Simulation summary

* SnSi3 (R-3m), neutral Sn interstitial, 32-atom cell, Sn-rich: PET-OMat-S (machine-learned potential) formation energy 2.98 eV
* V2Zr (#141), titanium atom occupying a zirconium lattice site, under -1.2% of biaxial strain in the (001) plane, 1 in 8: PBEsol density of states N(E) averaged over approximately EF ± 0.4 eV 1.744 states/eV per atom